Compound & System & Method & Remark & Result \\
\hline
the reaction Ru(CO)4* → Ru(CO)3* + CO* on Ru(0001) precovered with 3.9 H per nm² & 1.02 nm² cell & harmonic transition-state theory on optB88-vdW//rev-vdW-DF2 & the same calculation in rev-vdW-DF2 missed its lab check on clean surfaces' barriers; a ligand is bound by another atom than usual; an adsorbed state may be short-lived; the search may have missed a lower arrangement of the layer; an earlier saddle may be higher; may be too fast, as any rise to the separated fragments isn't counted & log10 of the forward rate constant in s⁻¹ (200 °C) 11.8; log10 of the forward rate constant in s⁻¹ (300 °C) 12.1; log10 of the forward rate constant in s⁻¹ (400 °C) 12.4 \\
the reaction AlHI* → AlH* + I* on Mo(110) & - & harmonic transition-state theory on rev-vdW-DF2 & this method missed its lab check on barriers; an adsorbate has partly split & log10 of the forward rate constant in s⁻¹ (200 °C) 12.1; log10 of the forward rate constant in s⁻¹ (300 °C) 12.1; log10 of the forward rate constant in s⁻¹ (400 °C) 12.1 \\
breakup of surface-bound Ir(C2H4) into surface-bound Ir and C2H4 fragments on (111)-oriented iridium predosed with iodine to a surface density of 3.9 atoms/nm² & supercell area of 1.03 nm² & harmonic transition-state theory on r²SCAN+rVV10//rev-vdW-DF2 & the same calculation in rev-vdW-DF2 missed its lab check on clean surfaces' barriers; DFT didn't follow the whole path & log10 of the forward rate constant in s⁻¹ (200 °C) -1.0; log10 of the forward rate constant in s⁻¹ (300 °C) 1.3; log10 of the forward rate constant in s⁻¹ (400 °C) 2.9; log10 of the backward rate constant in s⁻¹ (300 °C, per site at unit coverages) 7.1 \\
Rh(211): cyclo[CH2CH2CH2CH2CH]* → cyclo[CH2CH2CH2CHCH]* + H* & - & harmonic transition-state theory on rev-vdW-DF2 & this method missed its lab check on barriers & log10 of the forward rate constant in s⁻¹ (200 °C) 13.0; log10 of the forward rate constant in s⁻¹ (300 °C) 13.1; log10 of the forward rate constant in s⁻¹ (400 °C) 13.1; log10 of the backward rate constant in s⁻¹ (300 °C, per site at unit coverages) 7.5 \\
surface decomposition of CH2CH* to CH2C* + H* on the Si termination of TiSi2(111) in the C54 phase & - & harmonic transition-state theory on optB88-vdW//rev-vdW-DF2 & the same calculation in rev-vdW-DF2 missed its lab check on barriers & log10 of the forward rate constant in s⁻¹ (200 °C) 1.8; log10 of the forward rate constant in s⁻¹ (300 °C) 3.8; log10 of the forward rate constant in s⁻¹ (400 °C) 5.2; log10 of the backward rate constant in s⁻¹ (300 °C, per site at unit coverages) 5.5 \\